Computed values

We ran PET-MAD-S 1.6 (machine-learned potential) on RaNaSF (P4/nmm) and found that its formation energy is -2.56 eV/atom.
We ran BEEF-vdW on CuC₂NH₂I (P1̄) and found that its formation energy is -0.11 eV/atom.
We ran LDA on ordered PdAl₁.₇₅In₀.₂₅ (P4̄3m) and found that its formation energy is -0.60 eV/atom.
We ran PBEsol on Ni₄AgSb (C2/m) and found that its formation energy is 0.03 eV/atom.
When ordered Mg₀.₂₅Hg₀.₇₅O (Pmmm) is calculated with MACE-MPA-0 (machine-learned potential) (remark: doubtful: it relaxed to a cell whose proportions differ from the given one's by over 8%), the formation energy is -0.86 eV/atom.
We ran r2SCAN on In₅GaAsPSb₄ (Cm) and found that its formation energy is -0.26 eV/atom.
When Mn3Pb (Cmcm) is calculated with r2SCAN (remark: doubtful), the formation energy is 0.14 eV/atom.
When Y₅GaN₆ (P2/m) is calculated with PBEsol, the formation energy is -1.48 eV/atom.
We ran r2SCAN on Ga₂Te₅ (digallium pentatelluride) (I4/m) and found that its formation energy is -0.30 eV/atom.
We ran r2SCAN+SOC on ordered Mg₀.₅Zn₀.₅Se₀.₇₅Te₀.₂₅ (Cm) and found that its formation energy is -0.90 eV/atom.
When YNi₂In₄ (I4/mmm) is calculated with WC, the formation energy is -0.06 eV/atom.
We ran vdW-DF-cx on RuMnTe4 (P2/m) (remark: doubtful: it includes the strain energy of another functional's geometry) and found that its formation energy is -0.09 eV/atom.
We ran MACE-MPA-0 (machine-learned potential) on Tl2O6BrCl (R3m) (remark: doubtful: it relaxed to a cell whose proportions differ from the given one's by over 8%) and found that its formation energy is -0.46 eV/atom.
We ran HSE06 on GaAl₆Sb₃As₄ (C2/m) and found that its formation energy is -0.12 eV/atom.
We ran r2SCAN on Hf₂CS (R3̄m) and found that its formation energy is -1.44 eV/atom.
When Pt2P3N (P21) is calculated with r2SCAN, the formation energy is -0.44 eV/atom.